ωB97X-D3(BJ) predicts that gaseous Ag(MeCp)⁻ (doublet, anion of: (methylcyclopentadienyl)silver) has a shortest Ag-C distance (center to ligand) of 2.423 Å and a longest Ag-C distance (center to ligand) of 3.299 Å.

PBE0-D3(BJ) predicts that gaseous [AgMe]2 has a shortest Ag-C distance (centre to ligand) of 2.085 Å, a longest Ag-C distance (centre to ligand) of 2.428 Å, an intrinsic atomic orbital charge on the central Ag of 0.46 e, a Bader charge on the central Ag of 0.34 e and a distance between the two central atoms of 2.666 Å.

PBE0-D3(BJ) gives gaseous Ag(allyl) a shortest Ag-C distance (centre to ligand) of 2.126 Å, a longest Ag-C distance (centre to ligand) of 3.891 Å, an intrinsic atomic orbital charge on the central Ag of 0.30 e and a Bader charge on the central Ag of 0.21 e.